PBEsol + Landauer transport run on H at the Σ3(110) twist GB in bcc Mo, interstitial, 1.19 solute atoms/nm² (remark: the same calculation in r2SCAN missed its lab check on pure metals' clean boundaries; may not be converged) finished: added area-specific resistance vs. the undoped boundary = 0.008 fΩ m², ASR (area-specific resistance) = 0.749 fΩ m², average electron reflection coefficient = 47.3 %, G/A (Landauer) = 0.6311 ×10¹⁵ S/m²
ωB97M-V//ωB97X-D3(BJ) run on gas-phase ion-pair formation e⁻ + Ir(PMe3) → Ir⁻ + PMe3⁺ + e⁻ (remark: not checked against measurements) finished: 0 K thermochemical threshold energy = 8.94 eV
harmonic transition-state theory on r2SCAN+rVV10//rev-vdW-DF2 run on the reaction SiBrCl3* → SiBrCl2* + Cl* on Si-terminated NbSi2(10-12) (remark: the same calculation in rev-vdW-DF2 missed its lab check on barriers) finished: lg(k_fwd/s⁻¹) at 200 °C = 7.2, lg(k_fwd/s⁻¹) at 300 °C = 8.1, lg(k_fwd/s⁻¹) at 400 °C = 8.7, common logarithm of the rate constant of the back reaction in s⁻¹ per site, at 300 °C and unit coverages = -2.8, log10 of the reactive sticking probability at 300 °C = -5.0
r2SCAN+rVV10 on rev-vdW-DF2 geometries run on adsorbate-free Ru(0001) surface, ordered monolayer of the sulfonic acid C12H26O3S (R-SO3H → RSO3* + ½ H2, R = dodecyl), areal density 3.17 nm⁻², 1-molecule supercell (remark: this kind of calculation missed its lab check; such changes were mostly too negative) finished: work-function modification Δϕ due to the coating = -2.50 eV
r2SCAN + dilute-defect thermodynamics run on orthorhombic Al6Re [Cmcm], Re_{Al}, Al-8f site (remark: not checked against measurements) finished: effective E_f of the defect in stoichiometric material at low T = 1.86 eV
DFT (r2SCAN) run on amorphous In-Ga-Zn oxide (In:Ga:Zn = 5:1:3), O atom (bonded to 2 In and 2 Zn; 3.43 Å from the defect) at an O vacancy (charge +2; the missing O was bonded to 2 In and 1 Zn; nearest metals Zn at 2.2 Å, In at 2.3 Å, In at 2.7 Å, Zn at 3.2 Å and In at 3.3 Å) (remark: not checked against measurements; a learned potential made the glass; without the cell's charged background, about 0.2 eV higher per unit of positive charge; with the core hole its sign may differ) finished: initial-state O 1s core-level binding energy shift relative to the O average in the defect-free film = 0.30 eV, O 1s binding energy shift without final-state effects, relative to the same atom in the absence of the defect = 0.11 eV
DFT-PBEsol run on clean Si0.25Ge0.75(001)-2×1, band of the symmetric Ge-H stretch of GeH3 bonded to Si (one mode per cell) at the reacting site after the step GeH4(g) → GeH3* + H* (at the two atoms of one dimer (bare Si and bare Si)), in-plane cell area of 2.5 nm² (remark: not checked against measurements; the product may have lower forms; rough, from few k-points) finished: IR intensity per cell summed over both in-plane directions = 98 km/mol
optB88-vdW//rev-vdW-DF2 run on NCCN* dissociation to 2 CN* on Rh(211) (remark: not checked against measurements) finished: reaction energy with each species adsorbed separately = -1.81 eV
ωB97M-V//r2SCAN+rVV10 run on LiF bulk [Fm-3m], etch reaction LiF(s) + Hhfac(g) → Li(hfac)(g) + HF(g) (remark: only r2SCAN+rVV10 has a lab check's verdict) finished: overall reaction energy per atom removed = 1.82 eV
r2SCAN ΔSCF on r2SCAN+rVV10 geometries run on am-HfO2 with a surface OH concentration of 6.7 per nm², C atom (bonded to 3 H and C; one of 3 alike) of intact adsorbed tBuCOOH, surface concentration Γ = 0.84 nm⁻² (remark: not checked against measurements; one small patch, and a learned potential made the glass; at best metastable, as a reacted form is lower) finished: core-level C 1s binding-energy shift (relative to C bonded to 3 H and C in gaseous tBuCOOH) = -1.05 eV, initial-state part of the C 1s shift (relative to C bonded to 3 H and C in gaseous tBuCOOH) = 0.18 eV, final-state (screening) part of the C 1s shift (relative to C bonded to 3 H and C in gaseous tBuCOOH) = -1.23 eV
ωB97M-V//ωB97X-D3(BJ) run on gaseous ZrOCl⁻, anion of: chlorooxozirconium (remark: spin-contaminated) finished: 2S+1 (ground state) = 1
HSE06 ΔSCF on r2SCAN geometries run on low-density non-crystalline InGaZnO4 (mass density 5.24 g/cm³), In atom (neighbours O at 2.08, 2.09, 2.21 and 2.31 Å; H at 1.80 Å; nearest metal Zn at 3.15 Å; 1.8 Å from the defect) at an O vacancy holding one H (charge +1; as H on metal; the missing O was bonded to 2 In and 2 Zn; nearest metals In at 2.2 Å, Zn at 2.3 Å, Zn at 3.2 Å, In at 3.3 Å and Ga at 3.5 Å) (remark: not checked against measurements; a learned potential made the glass; includes a lasting rearrangement of the glass; without the cell's charged background, about 0.2 eV higher per unit of positive charge) finished: In 3d core-level binding energy shift relative to the In average in the defect-free film = 0.03 eV
hybrid DFT (HSE06) run on C [Fd-3m], vacancy of C, in its lowest form at each charge finished: isotropic elastic dipole in charge state -1 with the Fermi level at the VBM (positive for lattice expansion) = 1.9 eV
PBEsol on rescaled r2SCAN geometries run on cubic Ir [Fm-3m], self-supporting film (orientation (110), thickness 0.68 nm), thickness: 5 atomic layers, top-side adsorbate: ordered F at 9.5 atoms/nm², temperature: 300 K, transport direction: [001] (remark: not checked against measurements; functionals differ widely on its moments) finished: ballistic conductance divided by width (G_b/W) = 8.96 G₀/nm, conductance per unit cross-section in the ballistic limit = 1.02 ×10¹⁵ S/m², ratio of ballistic conductance per cross-sectional area to that of the bulk = 0.497, electrical conductivity normalized to the bulk value for the same constant relaxation time = 0.208, ballistic conductance ratio G/G_clean (same crystallographic direction) = 0.678
DFT (r2SCAN) run on amorphous InGaZnO_x (In/Ga/Zn molar ratio 4/2/3), In atom (bonded to 5 O; 2.38 Å from the defect) at an O vacancy (charge +2; the missing O was bonded to 3 In; nearest metals In at 2.3 Å, In at 2.4 Å, In at 2.7 Å, Ga at 3.0 Å and Zn at 3.1 Å) (remark: not checked against measurements; a learned potential made the glass; includes a lasting rearrangement of the glass; without the cell's charged background, about 0.2 eV higher per unit of positive charge; with the core hole its sign may differ) finished: initial-state In 1s core-level binding energy shift relative to the In average in the defect-free film = 0.54 eV, In 1s binding energy shift without final-state effects, relative to the same atom in the absence of the defect = 0.53 eV
DFT (r2SCAN) run on cubic TaN [Fm-3m], under [100] uniaxial tensile stress (remark: in r2SCAN the structure is unstable, or nearly so, even before it's strained) finished: volumetric strain at a tensile strain of 1% = 0.7 %, volumetric strain at a tensile strain of 2.5% = 1.7 %, volumetric strain at a tensile strain of 5% = 3.2 %, volumetric strain at a tensile strain of 7.5% = 4.5 %, volumetric strain at a tensile strain of 10% = 6.0 %, volumetric strain at a tensile strain of 11.6% = 7.0 %
CCSD(T)//ωB97X-D3(BJ) run on Sr + O dissociation channel of the isolated SrO molecule (remark: not checked against measurements) finished: D_0 = 4.11 eV
PBE0-D3(BJ) run on the gas-phase reaction Si(nPr)Cl3 → SiCl3 + nPr finished: bond dissociation enthalpy at 298 K = 364.8 kJ/mol, entropy change of the reaction at 298 K and 1 bar = 195 J/(mol K)
transition-state theory on HSE06-D3(BJ)//r2SCAN+rVV10 with a CCSD(T) cluster correction run on Cl-terminated Ge(100)-(2×1) (one Cl per dimer atom), etch step (*Ge)2(*GeCl)GeCl + MeOH(g) → (*Ge)2(*GeCl)Ge(OCH3) + HCl(g) (MeOH replacing Cl), simulation cell of 1.28 nm² (remark: r2SCAN+rVV10 missed its lab check on barriers; the products lie above the transition state; the saddle may be that of another motion) finished: log base 10 of the number of barrier crossings per second per open site from the gas at 25 °C and 1 Torr = -4.4, log base 10 of the number of barrier crossings per second per open site from the gas at 250 °C and 1 Torr = -2.0, log base 10 of the number of barrier crossings per second per open site from the gas at 600 °C and 1 Torr = -0.6, log10 k (k in s⁻¹, reaction from the adsorbed state, 25 °C) = 2.7, log10 k (k in s⁻¹, reaction from the adsorbed state, 250 °C) = 6.7, log10 k (k in s⁻¹, reaction from the adsorbed state, 600 °C) = 8.9
PBE0-D3(BJ)//ωB97X-D3(BJ) run on gas-phase ion-pair formation e⁻ + MoCp(CO)2(NO) → MoCp(CO)2⁺ + NO⁻ + e⁻ (remark: not checked against measurements; a ground state's spin is unsure) finished: 0 K thermochemical threshold energy = 10.17 eV
r2SCAN+rVV10 run on NH3 adsorbed on amorphous Al2O3 with 7.2 F per nm², coverage 0.90 per nm², intact (remark: one small patch, and a learned potential made the glass; the surface is metastable, as it has a lower form; a bond of the surface opens) finished: net atoms-in-molecules (Bader) charge on the adsorbate = 0.05 e, VL shift upon adsorption = -0.76 eV
ωB97M-V/SMD//B3LYP-D4 with no outer waters run on [ZrCl3(H2O)4]⁺ dissolved in water, pentagonal-bipyramidal geometry, singlet state finished: Wiberg index W_Zr–Cl = 0.80, min. Zr–O(aqua) Wiberg bond order (WBO) = 0.34, WBI_max(Zr–OH₂) = 0.42
ωB97M-V//ωB97X-D3(BJ) run on the gas-phase dissociative ionization e⁻ + Si(CH2SiMe3)Cl3 → Si(CH2SiMe3)Cl2⁺ + Cl + 2 e⁻ (remark: not checked against measurements) finished: 0 K thermochemical threshold energy = 11.44 eV
harmonic transition-state theory on optB88-vdW//rev-vdW-DF2 run on reaction Al(C2H5)2(dmap)* → Al(C2H5)2* + dmap* on Al/Ni-terminated NiAl(110), dmap: 1-dimethylamino-2-propoxide (remark: the same calculation in rev-vdW-DF2 missed its lab check on barriers) finished: lg(k_fwd/s⁻¹) at 200 °C = 4.5, lg(k_fwd/s⁻¹) at 300 °C = 6.0, lg(k_fwd/s⁻¹) at 400 °C = 7.1, common logarithm of the rate constant of the back reaction in s⁻¹ per site, at 300 °C and unit coverages = 8.9, log10 of the reactive sticking probability at 300 °C = 0.0